Simulation summary

a free-standing (101) film of 6 cation layers cut from tetragonal (P42/nmc) ZrO2, indexed on a 3.6 × 3.6 × 5.2 Å cell, bare, doped with 1 Ge for Zr per 45 Å² cell, dopants in the outermost cation layer
functional: r2SCAN+rVV10
remark: not checked against measurements
E_sol (from rutile GeO2, releasing m-ZrO2): 0.313 eV per Ge
Δ(E_vac,near − E_vac,far) on doping (faces near to and far from the dopants): 0.01 eV

vacuum-separated Hf0.5Zr0.5O2 (100) slab containing 6 cation planes and constructed from the non-centrosymmetric orthorhombic structure (space group Pca2_1), polar axis c, Hf and Zr in alternate planes, 1×2 cell, bare, doped with 1 Ge for Hf per 51 Å² cell, dopants in the second cation layer at the face with the lower vacuum level before doping
functional: PBEsol on r2SCAN+rVV10 geometries
remark: not checked against measurements
E_sol (from rutile GeO2, releasing m-HfO2): -0.068 eV per Ge
doping-induced change in the vacuum-level step (face with the higher undoped vacuum level minus face with the lower): -0.05 eV